Task: estimate the r²SCAN result for Au3Ga2Sn (Pmma).
Answer: Fermi-level DOS projected onto Au 5d orbitals (per eV per Au atom) 0.087, Fermi-level DOS projected onto Ga 4s orbitals (per eV per Ga atom) 0.10, Fermi-level DOS projected onto Ga 4p orbitals (per eV per Ga atom) 0.33, Fermi-level DOS projected onto Sn 5s orbitals (per eV per Sn atom) 0.089 and Fermi-level DOS projected onto Sn 5p orbitals (per eV per Sn atom) 0.41

Task: estimate the r²SCAN result for WNi2Zn (P4/mmm).
Answer: ε_2 at 0.5 eV excluding the intraband (Drude) term 46, ε_2 at 0.75 eV excluding the intraband (Drude) term 38, ε_2 at 1 eV excluding the intraband (Drude) term 33, ε_2 at 1.25 eV excluding the intraband (Drude) term 29, ε_2 at 1.5 eV excluding the intraband (Drude) term 28 and ε_2 at 2 eV excluding the intraband (Drude) term 21

Q: What does r²SCAN give for Sc2HfAg (P4/mmm)?
A: The volume-normalized absorption cross section of a small nanosphere in water (400–700 nm) is 21 μm²/μm³ and the volume-normalized absorption cross section of a small nanosphere in water (700–1350 nm) is 5.1 μm²/μm³.

Task: estimate the r²SCAN result for ThZn4Ga3 (P4/mmm).
Answer: average Bader volume of Th 24.0 Å³, average Bader volume of Zn 16.2 Å³ and average Bader volume of Ga 18.5 Å³

Task: estimate the r²SCAN shifted to the HSE06 gap result for MgMn2S4 (I41/amd).
Answer: n_o(589 nm) 2.96 and n_c(589 nm) 1.81

Task: estimate the r²SCAN result for Ni15Ti4O24 (P-3m1).
Answer: θ_CW -180 K

Q: What does r²SCAN give for Sc2Pd4GaSn (R-3m)?
A: The magnitude of C_Q(Ga) is 5.95 MHz, the maximum gallium nuclear quadrupole resonance (NQR) frequency is 2.98 MHz, the electric field gradient V_zz at Sn is -0.27 ×10²¹ V/m² and the Sn quadrupolar asymmetry parameter η_Q is 0.00.

Task: estimate the r²SCAN result for rubidium zirconate (Rb2ZrO3) (Cmcm).
Answer: avg. Bader charge (Rb) 0.84 e, avg. Bader charge (Zr) 2.48 e and avg. Bader charge (O) -1.39 e

Q: What does r²SCAN give for Ni4Si (I4/m) (remark: metallic, and in good metals electrons carry most of the heat)?
A: The bulk modulus divided by modulus of rigidity is 3.36, the speed of longitudinal sound waves is 6.30 km/s, the v_t is 2.91 km/s, the mean sound speed is 3.27 km/s, the Θ_D is 446 K and the theoretical minimum κ_L is 1.4 W/(m·K).

Q: What does r²SCAN give for Eu6SeO12 (R-3)?
A: The magnetic moment on the europium atom is 5.94 μB.

Task: estimate the r²SCAN+rVV10 result for Tl3La2PuTe6 (C2/m).
Answer: electron effective mass for density of states calculations 13 m_0, effective density of states for electrons at T = 300 K 1.2e+21 per cm³, ΔE to next CB (same spin) 0.02 eV, hole mass 0.44 m_0, hole DOS mass m_dh 0.43 m_0 and N_v at 300 K 7.2e+18 per cm³

Task: estimate the r²SCAN result for Tl2B4O5(OH)4·H2O (P-1).
Answer: B 2p PDOS per atom integrated over occupied states 1.1, B 2p-band center vs. VBM (occupied states) -5.12 eV, O 2p PDOS per atom integrated over occupied states 4.9 and O 2p-band center vs. VBM (occupied states) -3.26 eV

Q: What does r²SCAN give for NaLaRhH5 (P4/nmm)?
A: The effective mass of conduction electrons within the a–b plane is 0.92 m_0 and the m_e* along c is 34 m_0.

Task: estimate the r²SCAN result for CaAl2SiN4 (Pmn21).
Answer: stiffness coefficient c44 72.0 GPa, stiffness coefficient c55 118 GPa and stiffness coefficient c66 109 GPa

Task: estimate the r²SCAN result for TiTa14Ru (Cmmm).
Answer: magnitude of C_Q(Ru) 9.52 MHz and maximum ruthenium nuclear quadrupole resonance (NQR) frequency 2.72 MHz

Q: What does r²SCAN give for BaMg8Zn4 (I4/mmm)?
A: The color coordinate L* is 91, the CIE 1976 a* coordinate is 0.00, the b* value is 2 and the metric chroma C*_ab is 2.

Task: estimate the r²SCAN result for TaNb2Pt3 (Pmma).
Answer: mean atomic volume 16.2 Å^3/atom

Task: estimate the r²SCAN result for K3DyV2O8 (P-3m1).
Answer: theoretical density 3.71 g/cm3

Q: What does r²SCAN+rVV10 give for Ba3SrS4 (P4/mmm)?
A: The average Bader volume of Ba is 27.2 Å³, the average Bader volume of Sr is 20.4 Å³ and the average Bader volume of S is 37.3 Å³.

Q: What does r²SCAN+rVV10 give for C16H18ClN3O2 (P-1)?
A: The hole effective mass at 4 degrees from the crystallographic a direction is 3.8 m_0.

Q: What does r²SCAN give for Tl3RhO6 (R-3)?
A: The color coordinate L* is 63, the CIE 1976 a* coordinate is -1, the b* value is 6 and the metric chroma C*_ab is 6.

Task: estimate the r²SCAN shifted to the HSE06 gap result for PdSi64 (P-43m).
Answer: direct optical absorption coefficient α at λ = 589 nm 1.2 per μm and η_max of an ideal 0.5 μm thick solar cell (direct transitions only) 13.5 %

Task: estimate the r²SCAN result for ZrW3Fe8 (P3m1).
Answer: Fermi-level DOS projected onto Zr 4d orbitals (per eV per Zr atom) 0.99, Fermi-level DOS projected onto W 5d orbitals (per eV per W atom) 1.29 and Fermi-level DOS projected onto Fe 3d orbitals (per eV per Fe atom) 0.58

Q: What does r²SCAN give for InGa2Sn2 (P4/mbm)?
A: The avg. Bader charge (In) is 0.19 e, the avg. Bader charge (Ga) is -0.10 e and the avg. Bader charge (Sn) is 0.00 e.